Calculated properties

Q: What does PET-OMAD-S (machine-learned potential) give for Ga4InSb5 [Imm2]?
A: The average volume per atom is 29.7 Å³/atom.

Q: What does r2SCAN give for tetragonal Fe₂B (under 4 GPa pressure)?
A: The calculated E_gap is 0.00 eV.
Experiment gives Fe2B (I4/mcm) at ambient pressure a band gap of 0 eV (a metal, no gap).

Q: What does r2SCAN give for Al₆RuNiRh₄ [I4/mmm, #139]?
A: The average volume per atom is 13.0 Å³/atom.

Task: estimate the r2SCAN result for Zn₃CuTe₄ [P4̄3m, #215] (under biaxial strain of -2% in the (110) plane) (remark: without LO-TO splitting).
Answer: highest-frequency Γ mode without LO–TO splitting 189 cm-1